First-principles data

Compound, Symmetry, Case, Method, Remark, Isotropic HFCC of magnesium-25 [MHz], b(²⁵Mg) = (A∥ − a)/2 [MHz]
monoclinic hafnium dioxide, P21/c, "substitutional magnesium impurity at the hafnium site paired with a substitutional tungsten impurity at the hafnium site (MgHf–WHf), charge -1, spin 1/2, about C1 symmetry, nucleus: Mg with 7 O at 2.04 to 2.46 Å, part of the defect, 3.19 Å from the atom with the most spin", DD-PBE0 on HSE06 geometries, the isotropic part lacks core polarization, -1.78, -0.19
cubic MgO (magnesia), Fm-3m, "substitutional gallium impurity at the magnesium site paired with a substitutional nitrogen impurity at the oxygen site (GaMg–NO), charge +1, spin 1/2, about C2v symmetry, nucleus: Mg with 5 O at 2.04 to 2.13 Å and 1 N at 2.17 Å, 2.17 Å from the atom with the most spin, mean of 4 alike", PBEsol on HSE06 geometries, the isotropic part lacks core polarization, 0.38, -0.81
cubic BN (boron nitride), F-43m, "substitutional magnesium impurity at the boron site paired with a substitutional magnesium impurity at the boron site (MgB–MgB), charge 0, spin 1, about C2v symmetry, nucleus: Mg with 4 N at 1.81 to 1.86 Å, part of the defect, 1.86 Å from the atom with the most spin, mean of 2 alike", r2SCAN on HSE06 geometries, probably depends on the cell's size; the isotropic part lacks core polarization, 3.72, -0.59
4H-carborundum, -, "substitutional magnesium impurity at the silicon site paired with a substitutional nitrogen impurity at the carbon site (MgSi–NC), 4H polytype, charge 0, spin 1/2, on the hexagonal site of C and the quasi-cubic site of Si, about C1 symmetry, nucleus: Mg with 3 C at 2.06 to 2.18 Å and 1 N at 2.07 Å, part of the defect, 2.18 Å from the atom with the most spin", PBEsol on HSE06 geometries, the isotropic part lacks core polarization, 2.70, -2.57